{"compound": "4H-CSi", "system": "B–B defect pair (BC–BSi), 4H polytype, charge -1, spin 1/2, on the hexagonal site of Si and the quasi-cubic site of C, about Cs symmetry, nucleus: Si with 3 C at 1.89 to 1.91 Å and 1 B at 1.94 Å, 1.94 Å from the atom with the most spin", "method": "HSE06", "net spin within the atom's Voronoi cell [electrons]": 0.010, "Ns↑ − Ns↓ in the atom's PAW sphere [electrons]": -0.002, "l = 1 component of the spin population in the atom's PAW sphere [electrons]": -0.002, "d-orbital spin population in the atom's PAW sphere [electrons]": 0.006}
{"compound": "Si-I", "system": "Al–Fe defect pair (Al_{Si}–Fe_{i}), charge 0, spin 3/2, about Cs symmetry, nucleus: Si with 4 Si at 2.32 to 2.39 Å and 1 Fe at 2.50 Å, 2.5 Å from the atom with the most spin", "method": "DD-PBE0 on HSE06 geometries", "net spin within the atom's Voronoi cell [electrons]": 0.019}
{"compound": "m-HfO2", "system": "Hf interstitial (Hf_{i}), charge +1, spin 1/2, about C1 symmetry, nucleus: Hf with 7 O at 2.11 to 2.26 Å and 1 Hf at 2.72 Å, 2.72 Å from the atom with the most spin", "method": "DD-PBE0 on HSE06 geometries", "net spin within the atom's Voronoi cell [electrons]": 0.260}
{"compound": "β-Si3N4", "space_group": "P63/m", "system": "interstitial N, charge 0, spin 1/2, about Cs symmetry, nucleus: Si with 4 N at 1.68 to 1.71 Å, 1.68 Å from the atom with the most spin", "method": "DD-PBE0 on HSE06 geometries", "net spin within the atom's Voronoi cell [electrons]": 0.025}